- Cr3O6W (No. 146): r2SCAN+U compression modulus 224 GPa
- MnCo3Al4 (P4/mmm): DFT (r2SCAN) compression modulus 140 GPa